* CaMn3P2 (space group C2/m): r²SCAN maximum spin moment within an atomic sphere 3.58 μB
* ScRh3 (space group I4/mmm): r²SCAN real part of the dielectric function at 633 nm -7.6, optical dielectric constant (imaginary part, 633 nm) 28
* K2CuVSe4 (space group Fddd): r2SCAN+rVV10 shifted to the HSE06 gap calculated E_onset − Eg 0.24 eV, direct absorption edge (α = 10 μm⁻¹) 2.30 eV, optical absorption coefficient for vertical transitions at a wavelength of 589 nm 0.39 per μm, photovoltaic efficiency limit of a 0.5 μm film from direct optical transitions 17.2 %
* Sr2CuZn4Ga3 (space group P-4m2): r²SCAN ε″ (interband, 3 eV) 9.7, ε″ (interband, 5 eV) 5.3
* Sc4Ag (space group C2/m): r²SCAN net spin moment 0.08 Bohr magnetons per atom
* RuPd4Al5 (space group P4/mmm): r²SCAN Fermi-level density of states 0.25 per eV per atom
* Cs3ScBi2 (space group Ibam): r2SCAN+rVV10 shifted to the HSE06 gap calculated E_onset − Eg 0.50 eV, direct absorption edge (α = 10 μm⁻¹) 1.95 eV, optical absorption coefficient for vertical transitions at a wavelength of 589 nm 23 per μm, photovoltaic efficiency limit of a 0.5 μm film from direct optical transitions 18.2 %
* Zr3Ti (space group Pmmn): r²SCAN mean atomic volume 21.9 A^3/atom